Computed values

| compound | system | method | remark | nuclear quadrupole coupling constant C_Q of ⁶⁷Zn [MHz] |
|---|---|---|---|---|
| amorphous In-Zn oxide (In:Zn = 1:1) | Zn atom (bonded to 4 O; 3.57 Å from the defect) at an O vacancy holding one H (charge +1; as H on metal; the missing O was bonded to 2 In and 2 Zn; nearest metals Zn at 1.9 Å, In at 2.1 Å, In at 2.2 Å, Zn at 2.3 Å and Zn at 3.0 Å) | HSE06 on r2SCAN geometries | such values missed their lab check; a learned potential made the glass | 21.4 |
| amorphous InZnO_x (In/Zn = 1/5) | Zn atom (bonded to 4 O; 2.54 Å from the defect) at interstitial H (charge +1; as a hydroxyl; nearest metals Zn at 2.4 Å, Zn at 2.5 Å, Zn at 2.5 Å, Zn at 2.6 Å and In at 2.7 Å) | LAK on r2SCAN geometries | such values missed their lab check; a learned potential made the glass | 15.0 |